HSE06 gives a-Ga-Zn-O (Ga:Zn = 1:2) containing an F_i defect (at a site where it rests at charge -1 as a fluoride ion, with F bonded to Zn at 2.03 Å, Zn at 2.16 Å, Fermi level at the conduction band minimum, against ½F2) (remark: a learned potential made the glass; not checked against measurements; one site in one model) an E_f (q = -1) of -3.18 eV.
ωB97M-V/C-PCM//B3LYP-D4 predicts that the aqueous oxidation of the Si-Si bond of SiH2(OH)-SiH2PH2 (a cluster model of phosphorus-doped silicon) by HO2⁻ (3 further explicit waters, etchant at 1 mol/L, multistep oxidation) (remark: this method missed its lab check) has a G_rel of the reactant complex (RC) at 25 °C, with the infinitely separated reactants set to zero of -16.7 kJ mol⁻¹, an activation free energy from the separated reactants to the first transition state (Si–O bond formation) at 25 °C of 11.2 kJ mol⁻¹, a free energy of the adduct intermediate relative to the isolated reactants at 25 °C of -9.3 kJ mol⁻¹, a ΔG‡ of TS2 for Si–O formation with Si–Si cleavage, O–O cleavage and H transfer at 25 °C, measured from the separated reactants of 2.0 kJ mol⁻¹ and a relative Gibbs energy of the post-reaction complex (25 °C, separated reactants as zero) of -548.3 kJ mol⁻¹.
ωB97M-V//ωB97X-D3(BJ) gives the gas-phase dissociation TaF5(py)⁺ → TaF5⁺ + pyridine (py: pyridine) (remark: not checked against measurements) a dissociation energy D_0 of 4.56 eV.
ωB97X-D3(BJ) predicts that the gas-phase protolysis TiI4 + (CH3)2NNH2 → Ti(CH3N(CH3)NH)I3 + HI has a length of the reacting Ti–I bond in the first reactant of 2.49 Å, a BO_Mayer(Ti–I) of the reacting bond in reactant 1 of 1.33, a Hirshfeld partial charge on the Ti atom of the first reactant of 0.17 e, a H–N interatomic distance for the bond undergoing reaction in the second reactant of 1.01 Å and a Mayer bond order of the reacting H-N bond in the second reactant of 0.99.
ωB97M-V//ωB97X-D3(BJ) gives the electron-attachment-induced fragmentation of vapor-phase SiHBrI into SiBrI⁻ and neutral H (remark: not checked against measurements) a thermochemical threshold Eth(0 K) of 0.41 eV.
PBEsol predicts that polar orthorhombic (Pca21) HfO2 with Nb on 12.5% of the cation sites and N on 6.25% of the anion sites (stress-free, one quasi-random Hf28Nb4O60N4 cell) (remark: not checked against measurements) has a mean optical dielectric constant of 5.66.
PBEsol gives wurtzite Al0.67Sc0.33N with Be on 4.17% of the cation sites and O on 4.17% of the anion sites (stress-free, one quasi-random Al30Sc16Be2N46O2 cell) (remark: not checked against measurements) an a-axis lattice constant of 3.269 Å and a unit-cell edge c of 4.943 Å.
r2SCAN+rVV10 gives a short-circuited metal-ferroelectric-metal capacitor of P4mm BaTiO3(001) with RuO2-terminated SrRuO3(001) as the metal (17 cation planes thick, ending in BaO, cubic perovskite SrRuO3 strained to fit the film, abrupt single-domain model) (remark: not checked against measurements) a minor principal strain imposed on the electrode to fit the film (positive in tension) of 1.2 % and a maximum in-plane principal strain applied to the electrode to match the film (positive for tension) of 1.2 %.
rev-vdW-DF2 gives decomposition of adsorbed CCHCCHC to adsorbed CHCCHC and adsorbed atomic carbon on the Rh(111) surface a C–C distance at the transition state (breaking bond) of 2.06 Å, a TS imaginary mode frequency with a frozen slab (absolute value) of 449 cm⁻¹, a transition-state net Bader charge of the adsorbate of -0.82 e and a zero-point vibrational energy correction to the forward reaction barrier of -0.07 eV.
rev-vdW-DF2 predicts that the splitting of the adsorbed acetylacetonate complex IrO(acac) into surface-bound Ir(acac) and O species on Ir(111) (acac: acetylacetonate) (remark: this method puts whole depositions too far uphill) has a reaction energy with each species adsorbed separately of -0.09 eV.
ωB97M-V//ωB97X-D3(BJ) gives the gas-phase reaction ZrCl3(NC4H8)⁻ → ZrCl3⁻ + NC4H8 (ligand: pyrrolidino) (remark: not checked against measurements; a ground state's spin is unsure) a dissociation energy D_0 of 3.45 eV.
HISS gives the F-decorated Si dangling bond with one back bond each to Ge, O and Si near the interface of the HfO2/SiO2 stack with Si0.5Ge0.5(001) coherently strained to Si (0.6 Å into the Si0.5Ge0.5 from interface 1, the upper (001) face of Si0.5Ge0.5 against SiO2) (remark: one site in one model; the site was built around H, so may be tight; a lower structure may be missing; not checked against measurements) a defect passivation energy with a reservoir of F2 molecules and a mid-gap Fermi level in Si0.5Ge0.5 (negative for an exothermic reaction) of -5.46 eV and a passivation reaction energy (negative if exothermic) from HF, releasing 1/2 H2 (Fermi level at mid-gap of Si0.5Ge0.5) of -2.42 eV.
rev-vdW-DF2 predicts that cyclo[CH2CH2CH2CHCH] adsorbed on Mo(110) (remark: this method missed its lab check) has an adsorption energy (negative values indicate binding) of -1.84 eV and a formation energy relative to CH4(g) and H2(g) of 2.97 eV.
ωB97M-V//r2SCAN+rVV10 with a CCSD(T) cluster correction gives the reaction N-SiH2Cl* + N2H4 → N-SiH2(NHNH2)* + HCl (co-reactant's ligand exchange; following N-H* + SiH2Cl2 → N-SiH2Cl* + HCl; the grafted Si is bonded to one NH of the surface) on β-Si3N4(0001) with 6.0 NH2 and 6.0 NH per nm² (1.50 nm² cell) (remark: r2SCAN+rVV10 missed its lab check on barriers; other bonds change too) a reverse barrier height with respect to the products in their adsorbed state of 0.59 eV and an overall reaction barrier, maximum energy rise from any state to a subsequent state, including product desorption of 0.88 eV.
transition-state theory on HSE06-D3(BJ)//r2SCAN+rVV10 gives the reaction O-[C3H9Si]* + HfI4 → O-HfI3* + [C3H9Si]I at a full inhibitor layer of (dimethylamino)trimethylsilane (bound by SiMe3(NMe2) + H* → SiC3H9* + C2H7N; 2.8 per nm²), less one molecule per cell, on amorphous SiO2 with 4.1 OH per nm² (1.45 nm² cell, gas at 10 Pa) (remark: not checked against measurements; an unconfirmed saddle; one patch of a glass that a learned potential made; the slab has a lower form; with estimated vibrations) a log10 of the surface reaction rate constant relative to the adsorbed state, k in s⁻¹, T = 250 °C of -9.6.
PBEsol on HSE06 geometries gives the Al interstitial (Al_i) in Si (charge +2, spin 1/2, about Td symmetry, nucleus: Si with 4 Si at 2.36 to 2.43 Å and 1 Al at 2.77 Å, 2.77 Å from the atom with the most spin, mean of 6 alike) (remark: another electronic state than HSE06's; not a gapped ground state in this method; the isotropic part lacks core polarization) a ²⁹Si isotropic hyperfine coupling constant of 0.20 MHz and an anisotropic ²⁹Si hyperfine constant b (A∥ = a + 2b) of -0.03 MHz.